Computed values

## Cl impurity at the Sigma 3 (112) symmetric tilt boundary about [11̄0] in bcc Mo, solute concentration at the boundary of 1 atom/0.73 nm²
RPBE results
remark: the same calculation in r2SCAN missed its lab check
segregation energy from a substitutional site in bulk Mo (negative if bound) (most stable site): -0.55 eV